Calculated properties

At the ωB97M-V/SMD//B3LYP-D4 level, the second transition state in the aqueous cleavage of the Si-Si bond of SiHF2-SiH3 (a cluster model of silicon) by water (helped by H3PO4) (3 further explicit waters, etchant at 1 mol/L, associative path; at this point: Si-Si breaks and H transfer) shows a Wiberg bond order between the central Si and the leaving Si of 0.36, an IAO partial charge of the central Si of 1.65 e and an intrinsic atomic orbital (IAO) charge of the departing silicon of -0.14 e.

At the ωB97M-V/SMD//B3LYP-D4 level, the first intermediate in the aqueous cleavage of the Si-Si bond of SiH(OH)2-SiH3 (a cluster model of silicon) by OH⁻ with N(CH3)4⁺ (3 further explicit waters, etchant at 1 mol/L, its parts already together, associative path; at this point: adduct) shows a Wiberg bond order between the central Si and the leaving Si of 0.88, an IAO partial charge of the central Si of 1.25 e and an intrinsic atomic orbital (IAO) charge of the departing silicon of 0.24 e.

At the ωB97M-V/SMD//B3LYP-D4 level, the first intermediate in the aqueous oxidation of the Si-Si bond of Si(OH)3-Si(SiH3)3 (a cluster model of silicon) by peracetic acid (3 further explicit waters, etchant at 1 mol/L, multistep oxidation; at this point: adduct) shows a Wiberg bond order between the central Si and the leaving Si of 0.79, an IAO partial charge of the central Si of 1.56 e and an intrinsic atomic orbital (IAO) charge of the departing silicon of -0.26 e.

At the ωB97M-V/SMD//B3LYP-D4 level, the transition state in the aqueous oxidation of the Si-Si bond of SiH(OSiH3)(SiH3)-SiH3 (a cluster model of silicon's native oxide) by H2O2 with HCl (3 further explicit waters, etchant at 1 mol/L, its parts already together, one-step oxidation; at this point: 2 Si-O bonds form, Si-Si breaks, O-O breaks and 2 H transfers) shows a Wiberg bond order between the central Si and the leaving Si of 0.82, an IAO partial charge of the central Si of 0.81 e, an intrinsic atomic orbital (IAO) charge of the departing silicon of 0.34 e and a Si-O WBO (bond being formed) of 0.42.